We ran DFT-r2SCAN on ordered Hf0.25Ti0.75N (R-3m, rhombohedral) (+2% [0001] uniaxial strain, lateral dimensions fixed) and found that its calculated band gap is 0.00 eV.
When lanthanum disilicide (LaSi2) (P4132, cubic) is calculated with WC, the density of states N(E) averaged over approximately EF ± 0.4 eV is 0.685 states/eV per atom.
We ran DFT-r2SCAN on HfCo6Si2Ge4 (P-6m2, hexagonal) and found that its density of states N(E) averaged over approximately EF ± 0.4 eV is 0.517 states/eV per atom.
We ran DFT (LDA) on Ge3C (P2/m) (+1.2% biaxial strain in the (001) plane) and found that its density of states N(E) averaged over approximately EF ± 0.2 eV is 0.144 states/eV per atom.